Calculated properties

[HSE06] U3Si2C2 in I4/mmm (remark: doubtful: it relaxed to a cell whose proportions differ from the given one's by over 8%): theoretical bandgap = 0.0 eV